First-principles data

[DFT-PBEsol] AgBi3O6 (space group P2/m): me* = 4.15 m_0
[DFT-PBEsol] AlAgCa2Te4 (space group I-42m): me* = 0.20 m_0
[DFT (r2SCAN)] LiCuAl2Se4 (space group I-4): me* = 0.20 m_0
[DFT (r2SCAN)] Bi4Ir4Se3S (space group R3): me* = 0.32 m_0